{"compound": "ordered Sr0.5Ca0.5O", "space_group": "P4/mmm", "system": "(110) facet, 22.3 Å film", "method": "r²SCAN+D3(BJ)-ATM", "calculated band-gap energy [eV]": 3.03}